amorphous Zn60Ga15Sn14In11 oxide | r²SCAN+rVV10 (remark: a learned potential made the glass; this method failed its lab check; its conductivities tend to be low) | AF thermal conductivity at room temperature 0.821 W/m-K | thermal diffusivity a (T = 300 K) 0.305 mm²/s
amorphous Sn51In49 oxide | r²SCAN with HSE06's shift (remark: a learned potential made the glass) | refractive index at 633 nm 2.105